Formula	Space group	Functional	Remark	Result
V5W4Rh	P4/mmm, #123	r2SCAN	-	nearest-neighbour bond length d(V–W) 2.62 Å; nearest-neighbour bond length d(V–Rh) 2.65 Å
Cs3AlO3	P2_1/c, #14	HSE06	-	calculated energy gap 3.77 eV
La2CuIn	Fm-3m, #225	r2SCAN	-	small-sphere absorption in water over the 400–700 nm range 19 μm²/μm³; small-sphere absorption in water over the 700–1350 nm range 5.6 μm²/μm³
K3FeAs2O6	P-3m1	r2SCAN+U	-	convex hull distance ΔE_hull 32 meV/atom; volumetric mass density 3.71 g cm⁻³
Pt3O4	Pm-3n	r2SCAN	metallic, and in good metals electrons carry most of the heat	ratio of bulk to shear moduli (K/G) 3.84; longitudinal speed of sound 5.12 km/s; v_t 2.25 km/s; mean sound speed 2.54 km/s; T_D 326 K; minimum lattice thermal conductivity 0.99 W/(m K)
Ca(HSeO4)2·H2O	P2_1/c, #14	r2SCAN+rVV10	-	46 component of the elastic stiffness tensor in Voigt notation 1.4 GPa
Ca2Pt4Al3Ge	P-4m2, #115	r2SCAN	-	Im ε_inter at ħω = 3 eV 7.0; Im ε_inter at ħω = 5 eV 6.0
Y6RuI10	P-1, #2	r2SCAN+rVV10	-	average Bader charge of Y 1.70 e; average Bader charge of Ru -2.97 e; average Bader charge of I -0.72 e